First-principles data

Crystal, Symmetry, Functional, Result
Na2PtH2, Immm, DFT (r2SCAN), "ρph(300 K) along the best-conducting direction (r2SCAN) 24.43 μΩ-cm; r2SCAN electrical resistivity anisotropy ratio (max/min) 17.12; phonon-limited resistivity at 77 K from the Ziman formula (r2SCAN) 6.80 μΩ-cm; r2SCAN relative temperature coefficient of the electron-phonon resistivity, d(ln ρ)/dT, at 300 K 0.388 % per K; τ_Drude(300 K) 55.8 fs; r2SCAN plasma frequency 1.57 eV"
Zr2Ni3Pt3, No. 187, DFT (r2SCAN), "ρph(300 K) along the best-conducting direction (r2SCAN) 13.61 μΩ-cm; r2SCAN electrical resistivity anisotropy ratio (max/min) 1.32; phonon-limited resistivity at 77 K from the Ziman formula (r2SCAN) 2.45 μΩ-cm; r2SCAN relative temperature coefficient of the electron-phonon resistivity, d(ln ρ)/dT, at 300 K 0.363 % per K; r2SCAN Drude scattering time τ at 300 K 56.3 fs; r2SCAN plasma frequency 2.32 eV"
ScMgIrPt, No. 216, DFT (r2SCAN), "ρph(300 K) along the best-conducting direction (r2SCAN) 8.35 μΩ-cm; r2SCAN electrical resistivity anisotropy ratio (max/min) 1; phonon-limited resistivity at 77 K from the Ziman formula (r2SCAN) 1.39 μΩ-cm; r2SCAN relative temperature coefficient of the electron-phonon resistivity, d(ln ρ)/dT, at 300 K 0.365 % per K; τ_Drude(300 K) 44.2 fs; r2SCAN plasma frequency 3.64 eV"
ThIrC, No. 131, DFT (r2SCAN), "ρph(300 K) along the best-conducting direction (r2SCAN) 14.43 μΩ-cm; r2SCAN electrical resistivity anisotropy ratio (max/min) 5.68; phonon-limited resistivity at 77 K from the Ziman formula (r2SCAN) 3.53 μΩ-cm; r2SCAN relative temperature coefficient of the electron-phonon resistivity, d(ln ρ)/dT, at 300 K 0.38 % per K; r2SCAN Drude scattering time τ at 300 K 13.3 fs; r2SCAN plasma frequency 4.29 eV"
NaCa2Cu3Sb3, No. 187, DFT (r2SCAN), "ρph(300 K) along the best-conducting direction (r2SCAN) 12.08 μΩ-cm; r2SCAN electrical resistivity anisotropy ratio (max/min) 73.94; phonon-limited resistivity at 77 K from the Ziman formula (r2SCAN) 3.18 μΩ-cm; r2SCAN relative temperature coefficient of the electron-phonon resistivity, d(ln ρ)/dT, at 300 K 0.356 % per K; r2SCAN Drude scattering time τ at 300 K 24.9 fs; r2SCAN plasma frequency 3.31 eV"
Ra2IrH4, No. 139, DFT (r2SCAN), "ρph(300 K) along the best-conducting direction (r2SCAN) 11.62 μΩ-cm; r2SCAN electrical resistivity anisotropy ratio (max/min) 7.19; phonon-limited resistivity at 77 K from the Ziman formula (r2SCAN) 3.26 μΩ-cm; r2SCAN relative temperature coefficient of the electron-phonon resistivity, d(ln ρ)/dT, at 300 K 0.383 % per K; r2SCAN Drude scattering time τ at 300 K 30.1 fs; r2SCAN plasma frequency 3.16 eV"
RhPdPb4, No. 97, DFT (r2SCAN), ρph(300 K) along the best-conducting direction (r2SCAN) 40.32 μΩ-cm
HoCuAl2, R-3m, DFT (r2SCAN), "ρph(300 K) along the best-conducting direction (r2SCAN) 30.77 μΩ-cm; r2SCAN electrical resistivity anisotropy ratio (max/min) 1.96; ρph(77 K) from Ziman's resistivity formula 5.94 μΩ-cm; r2SCAN relative temperature coefficient of the electron-phonon resistivity, d(ln ρ)/dT, at 300 K 0.367 % per K; r2SCAN Drude scattering time τ at 300 K 9.8 fs; r2SCAN plasma frequency 3.69 eV"
ε-NiIn, -, DFT (r2SCAN), "ρph(300 K) along the best-conducting direction (r2SCAN) 3.49 μΩ-cm; r2SCAN electrical resistivity anisotropy ratio (max/min) 7.26; phonon-limited resistivity at 77 K from the Ziman formula (r2SCAN) 1.34 μΩ-cm; r2SCAN relative temperature coefficient of the electron-phonon resistivity, d(ln ρ)/dT, at 300 K 0.36 % per K; τ_Drude(300 K) 22.3 fs; r2SCAN plasma frequency 5.17 eV"
HfBi, No. 129, DFT (r2SCAN), "ρph(300 K) along the best-conducting direction (r2SCAN) 22.68 μΩ-cm; r2SCAN electrical resistivity anisotropy ratio (max/min) 3.28; phonon-limited resistivity at 77 K from the Ziman formula (r2SCAN) 6.38 μΩ-cm; r2SCAN relative temperature coefficient of the electron-phonon resistivity, d(ln ρ)/dT, at 300 K 0.34 % per K; r2SCAN Drude scattering time τ at 300 K 9.1 fs; r2SCAN plasma frequency 4.27 eV"
LuPd2Si2, I4/mmm, DFT (r2SCAN), "ρph(300 K) along the best-conducting direction (r2SCAN) 9.47 μΩ-cm; r2SCAN electrical resistivity anisotropy ratio (max/min) 2.38; phonon-limited resistivity at 77 K from the Ziman formula (r2SCAN) 2.64 μΩ-cm; r2SCAN relative temperature coefficient of the electron-phonon resistivity, d(ln ρ)/dT, at 300 K 0.37 % per K; τ_Drude(300 K) 10.0 fs; r2SCAN plasma frequency 5.63 eV"
MgIrSb, No. 216, DFT (r2SCAN), "ρph(300 K) along the best-conducting direction (r2SCAN) 15.41 μΩ-cm; r2SCAN electrical resistivity anisotropy ratio (max/min) 1; phonon-limited resistivity at 77 K from the Ziman formula (r2SCAN) 3.02 μΩ-cm; r2SCAN relative temperature coefficient of the electron-phonon resistivity, d(ln ρ)/dT, at 300 K 0.35 % per K; r2SCAN Drude scattering time τ at 300 K 7.5 fs; r2SCAN plasma frequency 6.51 eV"